First-principles data

When the neutral Y self-interstitial (Y(i)) in O5ScSiY (C2) (32-atom cell, chemical potentials of the pure elements) is calculated with r2SCAN, the defect formation energy is 4.40 eV.
We ran PBE on the (110) surface plane of MoSi2-type Ti2Zn (I4/mmm) (film thickness 4.3 Å) and found that its surface energy is 1.77 J/m².
We ran AM05 on a substitutional Sn impurity at the Mn site (Sn(Mn)) in β-MnO2 (1 out of 8) (remark: doubtful: it includes the strain energy of another functional's geometry) and found that its substitution energy is 0.85 eV.
We ran LDA on In3ScTe4 (I-42m) and found that its energy of formation is -0.45 eV per atom.
We ran Stillinger-Weber (force field) on HgSeTeZn (R3m) and found that its shear modulus (Hill average) is 19.12 GPa, its Young's modulus (Hill average) is 51.45 GPa, its elastic constant C11 is 77.19 GPa, its elastic constant C12 is 41.52 GPa, its elastic constant C13 is 42.49 GPa and its elastic constant C33 is 94.37 GPa.
We ran r2SCAN+D3(BJ) on a two-dimensional (2D) nanosheet of ordered GaTe0.5Se0.5 (P6_3mc) (2 monolayers) and found that its mean distance to the nearest neighbour is 2.497 Å, its height between the outermost atoms is 13.13 Å and its mean spacing of the layers is 8.289 Å.
When a substitutional N impurity at the C site (N(C)) in zinc blende CSn (x_N = 25%) is calculated with MS2, the computed gap between filled and empty levels is 0.000 eV.
When the neutral C vacancy (V(C)) (site 2 of 2) in C3NNb4 (Fmm2) (24-site supercell) is calculated with PBE, the density of states within about 0.4 eV of the Fermi level is 0.598 states/eV per atom.
When a substitutional O impurity at the N site (O(N)) (site 1 of 3) in CHf3N2 (P2/m) (1 out of 8) is calculated with PBE (remark: doubtful: it includes the strain energy of another functional's geometry), the substitution energy is -1.11 eV.
We ran PBEsol on the (100) surface of Si5C (I-4m2) (5.4 Å film, hydrogen-capped) and found that its surface energy relative to the bulk and H2 molecules is -0.216 J/m².
When the (001) surface plane of Al3Ru2 (I4/mmm) (film thickness 7.2 Å) is calculated with PBE (remark: doubtful), the density of states within about 0.2 eV of the Fermi level is 0.225 states/eV per atom.
When Sb4Sr3Zn4 (Immm) is calculated with revPBE, the computed band gap is 0.00 eV.
We ran PW91 on InGa2Al3As2P4 (P1) (remark: doubtful: it includes the strain energy of another functional's geometry) and found that its energy of mixing from InGa2Al3P6 and InGa2Al3As6 in the Cm structure is 5.919 meV/atom.
We ran r2SCAN+D3(BJ)-ATM on a two-dimensional (2D) nanosheet of MoNbSe4 (Pmma) (1 monolayer) and found that its energy of formation is -0.78 eV per atom.
When AgAu3 (Pm-3m) is calculated with PET-OMAD-S (machine-learned potential), the volume is 16.8 Å³ per atom.
When the neutral Al vacancy (V(Al)) (site 1 of 2) in AlAs3Ga2 (P1) (24-site supercell) is calculated with PBEsol, the mean outward shift of the defect site's first shell of neighbours is -0.202 Å and the largest shift of a host atom is 0.277 Å.
When the (001) surface of Li (Fm-3m) (15.1 Å film) is calculated with MEAM (force field), the surface energy is 0.41 J/m².
When a neutral H interstitial (H(i)) in CdSSeZn (P3m1) (36-site supercell) is calculated with PBEsol, the largest shift of a host atom is 1.239 Å.
When the (0001) surface of LuAl3 (P63/mmc) (4.6 Å film) is calculated with r2SCAN, the work function is 3.57 eV.
When the (100) surface plane of orthorhombic Ge2Mo (film thickness 9.5 Å) is calculated with WC (remark: doubtful: it includes the strain energy of another functional's geometry), the surface energy is 2.00 J/m².
We ran CHGNet 0.3.0 (machine-learned potential) on the (11-20) surface of BAlN2 (P3m1) (4.3 Å film) and found that its surface energy is 0.68 J/m².
We ran PBE+D3 on the (11-20) surface plane of ordered ZnS0.75Se0.25 (P3m1) (film thickness 5.7 Å) (remark: doubtful: it includes the strain energy of another functional's geometry) and found that its surface energy is 0.63 J/m².
When Cd substituting for In in InAl2P3 (P3m1) (under -2.4% of biaxial strain in the (0001) plane ({111} on the underlying cubic axes), 1 in 4) is calculated with PET-MAD-S 1.6 (machine-learned potential), the substitution energy is 0.78 eV.
When Cu2La (P6/mmm) is calculated with PBE (remark: doubtful: it includes the strain energy of another functional's geometry), the energy of formation is -0.21 eV per atom.